Formula & Symmetry & Case & Theory & Result & experiment \\
\hline
low cristobalite (silicon dioxide) & - & +0.5% equibiaxial strain in (001) & G0W0+BSE & binding energy of the lowest Q = 0 exciton 1.307 eV; BSE refractive index at 589 nm 1.470 & unstrained SiO2 (cristobalite, P41212): refractive index 1.49 (at 589 nm, average index); unstrained SiO2 (α-quartz, P3121): exciton binding energy 0.6 eV (single crystal, approximate, absorption edge minus first exciton peak) \\
AuGa3Sc4 & P4/mmm, No. 123 & - & HSEsol & volume per atom 18.6 Å³ per atom & - \\
AuB & I4/mmm, No. 139 & - & BLYP & DOS within ~0.2 eV of EF 0.285 states/eV per atom; mean carrier speed at the Fermi energy 9.660 10⁵ m/s & - \\
RbScTe2 & R-3m, No. 166 & - & r²SCAN & lattice constant a 4.336 Å; lattice parameter c 25.35 Å; density 4.654 g/cm^3; average nearest-neighbour interatomic distance 3.137 Å & - \\